Simulation summary

orthorhombic Bi2Sc5 in Cmcm / r²SCAN, from the optical spectrum / plasma energy of the free electrons: 2.28 eV
monoclinic CoCu2B2O6 in P21/c / r²SCAN+U / largest atomic moment: 2.63 μB / magnetisation: 0.00 T / lead of parallel spins over the best other order: -5 meV per magnetic atom
chalcopyrite copper aluminum disulfide, temperature: 600, carriers: electrons, doping: 19 / r2SCAN / mobility of electrons at 600 K by AMSET along the second-best axis: 64 cm²/(V s) / share of polar phonons in the pure crystal's scattering of electrons at 600 K: 95 % / rate at which polar phonons scatter electrons in the pure crystal at 600 K: 65.2 per ps / mobility with 10¹⁹ electrons per cm³ at 600 K by AMSET: 37 cm²/(V s) / conductivity with 10¹⁹ electrons per cm³ at 600 K by AMSET: 59 S/cm / peak power factor with electrons at 600 K by AMSET along the best axis: 25.1 μW/(cm K²)
monoclinic Cu2Pt5Pd5 in C2/m / r2SCAN / net magnetic moment: 0.00 μB per atom
orthorhombic Fe6TcGe in Cmmm / r2SCAN / formation energy: 0.06 eV per atom
monoclinic La2Sr2O5 in C2/m / r2SCAN / formation energy: -3.23 eV per atom
monoclinic Ga2Ag2TeS3 in C2 / r²SCAN+rVV10 / net magnetic moment: 0.00 μB per atom
hexagonal titanium aluminum carbide 312 (Ti3AlC2) in P63/mmc / r2SCAN / share of the positive part of the expansion at 300 K that modes with a negative Grüneisen parameter cancel, by r2SCAN: 0.00 % / mean linear thermal expansion at 300 K in the full quasi-harmonic approximation by r2SCAN: 6.6 10⁻⁶/K [expt.: linear thermal expansion coefficient 9 10⁻⁶/K (hexagonal, 293 to 1473 K)]
Heusler AlZrNi2 / r2SCAN / root-mean-square Fermi velocity: 3.80 10⁵ m/s / plasma frequency along a: 4.57 eV / plasma frequency along b: 4.57 eV / plasma frequency along c: 4.57 eV
Sb2Te2S in R-3m / r²SCAN+rVV10 / lattice thermal conductivity along a at 300 K by the Boltzmann equation in r2SCAN: 2.10 W/(m K) / lattice thermal conductivity along b at 300 K by the Boltzmann equation in r2SCAN: 2.10 W/(m K) / lattice thermal conductivity along c at 300 K by the Boltzmann equation in r2SCAN: 0.54 W/(m K) / free path beyond which half of the heat is carried at 300 K by the Boltzmann equation in r2SCAN: 16.0 nm / mean lattice thermal conductivity with one isotope of each element at 300 K by the Boltzmann equation in r2SCAN: 1.59 W/(m K) / share of the heat-carrying phonons' scattering that is by four-phonon collisions at 300 K by the Boltzmann equation in r2SCAN: 14.0 %
Eu2GeS4 in P21 / r2SCAN / free path beyond which half of the heat is carried at 300 K by the Boltzmann equation in r2SCAN: 41.1 nm / share of the heat-carrying phonons' scattering that is by four-phonon collisions at 300 K by the Boltzmann equation in r2SCAN: 5.7 %
Ni2V4O9 in Cc / HSE06 / free path beyond which half of the heat is carried at 300 K by the Boltzmann equation in HSE06: 47.4 nm / share of the heat-carrying phonons' scattering that is by four-phonon collisions at 300 K by the Boltzmann equation in HSE06: 2.9 %